Calculated properties

Cd1 F4 Sr1 in P4/mmm, no. 123; WC; electron effective mass: 0.49 electron masses
C5 Ge1 Si6 in P31m, no. 157, -1.5% uniaxial strain along [11-20]; DFT (r2SCAN) (remark: doubtful); electron effective mass: 0.31 electron masses
F6 Li2 Nb1 V1 in R3, no. 146; DFT-LDA (remark: doubtful); electron effective mass: 2.61 electron masses
Ge1 O3 Sn1 in C2/m, no. 12, -0.75% biaxial strain in the (001) plane; rev-vdW-DF2 (remark: doubtful); electron effective mass: 0.42 electron masses
Cl4 Cu1 Ga1 in Cmmm, no. 65, at 8 GPa; rev-vdW-DF2 (remark: doubtful: the gap is so narrow that the bands may be inverted); electron effective mass: 0.53 electron masses
Ga1 In1 S6 Sc2 in Cm, no. 8, -1% biaxial strain in the (001) plane; DFT-LDA (remark: doubtful); electron effective mass: 0.54 electron masses
KYZr2O6 in Amm2; LAK; electron effective mass: 1.30 electron masses
C5 Si3 Ti2 in R3m, no. 160, +3% biaxial strain in the (0001) plane, other dimensions held; DFT (PBE) (remark: doubtful); electron effective mass: 0.98 electron masses
Cs2 F2 Ga1 H4 Li1 in C2/m, no. 12, +2% uniaxial strain along [001]; GLLB-SC; electron effective mass: 0.69 electron masses
GaAl3N4 in Cm, -1% biaxial strain in the (001) plane; DFT (PBEsol); electron effective mass: 0.28 electron masses
Nb1 O5 Ta1 in Pm, no. 6, -1.5% uniaxial strain along [100]; DFT (PBE) (remark: doubtful); electron effective mass: 0.53 electron masses
AgGaSeTe in Cc, -1.2% biaxial strain in the (001) plane; PW91; electron effective mass: 0.04 electron masses
sulvanite-type Cu<sub>3</sub>TaSe<sub>4</sub>, +2.4% uniaxial strain along [111]; DFT (PBEsol); electron effective mass: 1.07 electron masses
Hf1 Pt2 S8 Sn1 in C2/m, no. 12, on the lattice of TiSnPt2S8; DFT (PBE); electron effective mass: 0.37 electron masses
S3 Sb4 Se3 in P2<sub>1</sub>/m, no. 11, +0.5% biaxial strain in the (001) plane; r²SCAN+D3(BJ); electron effective mass: 0.35 electron masses
Ge1 Mg1 O3 in R32, no. 155, -0.8% biaxial strain in the (11-20) plane; DFT (PBE); electron effective mass: 0.30 electron masses
delafossite CuGaO<sub>2</sub>; WC; electron effective mass: 0.45 electron masses
Ba3PbTa2O9 in P-3m1; DFT (PBEsol) (remark: doubtful); electron effective mass: 1.35 electron masses
Li1 Na1 S2 in P3m1, no. 156, P3m1 order with 75% unlike pairs; PBE+D4; electron effective mass: 0.42 electron masses
Cu2 In1 O4 Sc1 in C2/m, no. 12, -1.5% uniaxial strain along [001]; DFT (r2SCAN); electron effective mass: 0.53 electron masses
Cl2 Cs1 Rb1 in P4/mmm, no. 123, +2% biaxial strain in the (001) plane, other dimensions held; RPBE; electron effective mass: 0.38 electron masses
F6 Mg1 Rb2 Zn1 in P4/mmm, no. 123, -0.75% biaxial strain in the (001) plane; DFT (PBEsol); electron effective mass: 0.52 electron masses
Hf1 O8 Sn1 Ti2 in P2, no. 3; DFT (r2SCAN); electron effective mass: 1.38 electron masses
inverse spinel Mg<sub>2</sub>SnO<sub>4</sub> in Imma, no. 74, +1.5% shear strain between [010] and [001]; LAK; electron effective mass: 0.32 electron masses
H7 Re1 Sr3 in P6<sub>3</sub>/mmc, no. 194; GLLB-SC; electron effective mass: 0.95 electron masses
O5 S1 Sn1 in Pnma, no. 62; DFT (r2SCAN); electron effective mass: 0.36 electron masses
Hf1 O8 Si3 in C2/m, no. 12, on the lattice of GeSi3O8; DFT (PBE); electron effective mass: 0.88 electron masses
Ge2 S1 Se1 in Pmn2<sub>1</sub>, no. 31, +2.4% biaxial strain in the (010) plane; DFT-LDA; electron effective mass: 0.24 electron masses
Ge3 N8 Si3 in Imm2, no. 44, +1.5% biaxial strain in the (100) plane; DFT (PBE); electron effective mass: 0.39 electron masses
HgZnS2 in P63mc; DFT (PBEsol); electron effective mass: 0.06 electron masses
Cd2 Se3 Zn1 in I-4m2, no. 119, -3% biaxial strain in the (001) plane; GLLB-SC; electron effective mass: 0.10 electron masses
O8 Sn7 Zn1 in Cm, no. 8, -1% uniaxial strain along [100]; rev-vdW-DF2; electron effective mass: 0.47 electron masses